Calculated properties

amorphous InGaZnO4, O atom (bonded to 3 In and 1 Zn; 3.51 Å from the defect) at an O vacancy holding two H (charge 0; as two H on metals; the missing O was bonded to 1 In and 2 Ga; nearest metals Ga at 2.0 Å, Ga at 2.0 Å, In at 2.4 Å, Zn at 2.9 Å and Zn at 3.0 Å) | r²SCAN (remark: such values missed their lab check; a learned potential made the glass) | C_Q(¹⁷O) -3.04 MHz | ηQ 0.52
Ru2Si (Pnma), interstitial Ru, Ru-Ru dumbbell on Ru's site, oriented about ⟨010⟩ | RPBE + dilute-defect thermodynamics with r2SCAN vibrations (remark: not checked against measurements) | lg cd at thermal equilibrium, 400 °C, stoichiometric material, cd per lattice site -27.1 | log10 of the equilibrium defect site fraction (per lattice site) at 400 °C, 0.2 at.% Ru excess -25.6 | log10 of the equilibrium defect site fraction (per lattice site) at 400 °C, 0.2 at.% Si excess -28.5
beta-Si3N4 (P63/m), Sb on N's site, charge 0, on the N site with 3 Si at 1.73 to 1.74 Å, atom: N with 3 Si at 1.76 Å, 4.8 Å from the defect | PBEsol ΔSCF on r2SCAN geometries (remark: such values missed their lab check) | N 1s XPS chemical shift vs. the equivalent site in the defect-free crystal 0.33 eV | N 1s XPS chemical shift vs. the mean of all nitrogen sites in the defect-free crystal 0.43 eV
Mo(110)-(2×1)-O (θ = 1/2, 3-fold hollow sites), O atom (in C5MoO5; bonded to C; 3.6 Å above the adsorbate-free surface's top heavy atom; one of 2 alike) of reacted Mo(CO)6 (split into C5MoO5 (on Mo and O) and CO (on Mo)), coverage 0.89 per nm² | r2SCAN ΔSCF on r2SCAN+rVV10 geometries (remark: its lab check passed, but had no case like this; other products may be lower) | binding energy of the O 1s photoemission line (zero at the Fermi level, calibrated using one measured line) 532.72 eV
hexafluoroacetylacetone (enol) adsorbed on amorphous Al2O3 with 7.2 OH per nm², coverage 0.90 per nm², intact | HSE06-D3//r2SCAN+rVV10 (remark: not checked against measurements; one small patch, and a learned potential made the glass; the surface is metastable, as it has a lower form) | Ead (negative values indicate attraction to the surface) -1.20 eV
Ru-decorated Σ5 (210)[001] symmetric tilt GB in face-centred cubic Cu, substituting for Cu, 7.0 solute atoms per nm² | r2SCAN + Landauer transport (remark: this method missed its lab check on pure metals' clean boundaries; what a magnetic solute adds depends strongly on the functional; the functionals differ on the solute's moment; may not be converged) | change in specific resistance relative to the clean grain boundary 0.489 fΩ m² | specific resistance 0.631 fΩ m² | mean reflection coefficient for electrons 42.2 % | area-normalized Landauer conductance 0.6692 ×10¹⁵ S/m²
monoclinic gallium sesquioxide, vacant Ga site, charge 0, spin 1/2, on the Ga site with 4 O at a mean 1.84 Å, about C1 symmetry | r2SCAN on HSE06 geometries (remark: this charge is never the stable one) | total spin-up minus spin-down population of the Ga atoms 0.00 electrons | total spin-up minus spin-down population of the O atoms 1.00 electrons
a-In-Zn-O (cation ratio In:Zn = 1:1), O atom (bonded to 2 In and 2 Zn; to 3 In and 1 Zn without the defect; 2.25 Å from the defect) at an O vacancy holding two H (charge 0; as two H on metals; the missing O was bonded to 2 In and 1 Zn; nearest metals Zn at 1.9 Å, In at 2.0 Å, In at 2.1 Å, In at 3.1 Å and In at 3.4 Å) | HSE06 on r2SCAN geometries (remark: such values missed their lab check; a learned potential made the glass; includes a lasting rearrangement of the glass) | C_Q(¹⁷O) 2.94 MHz